First-principles data

Q: What does PBEsol on HSE06 geometries give for a cobalt interstitial (Coᵢ) in 4H-silicon carbide (4H polytype, charge +1, spin 1, about C3v symmetry, nucleus: Si with 4 C at 1.88 to 1.90 Å, 3.78 Å from the atom with the most spin, mean of 3 alike) (remark: the isotropic part lacks core polarization)?
A: The isotropic ²⁹Si hyperfine coupling a is -8.31 MHz and the axial ²⁹Si hyperfine coupling b (A∥ = a + 2b) is -0.80 MHz.

Task: estimate the DFT (r2SCAN) result for substitutional fluorine on the oxygen site neighboring an oxygen vacancy (FO–VO) in magnesia (Fm3̄m, no. 225) (charge +1, atom: F with 6 Mg at 2.16 to 2.25 Å, part of the defect) (remark: leaves out electrons in basins with no nucleus).
Answer: Bader charge of F (ground state) -0.95 e

Q: What does HSE06-D3(BJ)//r²SCAN+rVV10 give for the reaction C4H7O2* + H* → C3H8 + CO2* at a full inhibitor layer of butanoic acid (bound by nPrCOOH + OH* → C4H7O2* + H2O; 4.5 per nm²) on amorphous Al₂O₃ surface with an OH density of 7.2 nm⁻² (surface cell area 1.11 nm²) (remark: r2SCAN+rVV10 missed its lab check on layers' densities and losses; one patch of a glass that a learned potential made; the slab has a lower form)?
A: The activation barrier is 2.78 eV.

Q: What does scalar-relativistic PBE0 give for a single gas-phase pair of neutral Li and Si atoms (b = 0 trajectory on the lowest electronic state found, as a function of relative translational energy) (remark: not checked against measurements)?
A: The distance of closest approach (at 1 eV) is 1.619 Å, the distance of closest approach (at 3 eV) is 1.473 Å, the distance of closest approach (at 10 eV) is 1.144 Å, the distance of closest approach (at 30 eV) is 0.836 Å, the distance of closest approach (at 100 eV) is 0.581 Å and the distance of closest approach (at 300 eV) is 0.3859 Å.

Task: estimate the r²SCAN+rVV10 result for the reaction Si-OH + H2O → Si-OH + H2O of one molecule with one Si-OH bond in SiO₂ (amorphous, Si:OH = 6:1, model formula Si₃₆O₇₅H₆) (at one 1.61 Å bond picked for a low transition state, with the attacked Si bonded to 4 O, and the leaving O to 1 H and 1 Si at an angle of 120° to the bond, with the molecule beside it, before it reacts) (remark: the glass is a bond-switching model).
Answer: Bader charge of the attacked Si 3.26 e, Bader charge of the leaving O -1.50 e, Bader charge of the molecule's O -1.26 e and Bader charge of the transferred H 0.66 e

Q: What does r²SCAN ΔSCF give for IGZO (P2/m, no. 10) (Ga and Zn ordered in rows, atom: O with 2 Ga at 1.89 to 1.90 Å and 2 Zn at 1.99 to 2.34 Å) (remark: such values missed their lab check)?
A: The core-level O 1s binding-energy shift (relative to the mean over O's sites in the perfect crystal) is 0.27 eV.

Q: What does r²SCAN+rVV10 give for polar o-ZrO₂ with 6.25% of the cations replaced by Ba and 3.12% of the O sites left vacant as compensation (no applied stress, one SQS realization with cell contents Zr₃₀Ba₂O₆₂)?
A: The effective coordination number of Ba is 6.8, the mean bond length of Ba is 2.612 Å, the effective coordination number of Zr is 6.5, the mean bond length of Zr is 2.140 Å, the effective coordination number of O is 3.2 and the mean bond length of O is 2.140 Å.

Q: What does PBE0-D3(BJ)//ωB97X-D3(BJ) give for the gas-phase dissociative ionization e⁻ + PtI3 → PtI2⁺ + I + 2 e⁻ (remark: not checked against measurements; includes a large, rough spin-orbit shift)?
A: The thermochemical threshold energy at 0 K is 10.67 eV.

Q: What does CCSD(T)//ωB97X-D3(BJ) give for the gas-phase ligand-exchange reaction Al(CH₃)₂Cl + Al(C₂H₅)₃ → Al(C₂H₅)(CH₃)Cl + Al(C₂H₅)₂(CH₃) (remark: not checked against measurements)?
A: The reaction enthalpy at 298 K is -0.7 kJ/mol.

Task: estimate the rev-vdW-DF2//r²SCAN+rVV10 result for the reaction As (second layer) + Ge (top layer) → As (top layer) + Ge (second layer) (direct exchange between the top two layers; the two bonded atoms swap places directly, with no adatom or vacancy to help) on clean Si(001)-2×1 whose outermost atomic layer is Ge (2.36 nm² supercell) (remark: not checked against measurements).
Answer: reaction energy -0.39 eV

Q: What does DD-PBE0 give for F_O in amorphous In-Ga-Zn-O (In:Ga:Zn = 2:3:1) (EF = EC, with ½F₂ and ½O₂ as reference states) (remark: a learned potential made the glass; not checked against measurements)?
A: The standard deviation over sites of the formation energy (charge +1) is 0.47 eV.

Task: estimate the r²SCAN+rVV10 result for the etch step *WOF + *F → WOF2(g) (the W is an adatom, and takes F from the terrace) on W(110) bearing 8.0 terrace F per nm² (1.13 nm² supercell) (remark: not checked against measurements; other bonds change too; the product is barely a minimum).
Answer: reaction energy (to the adsorbed products, before desorption) 0.82 eV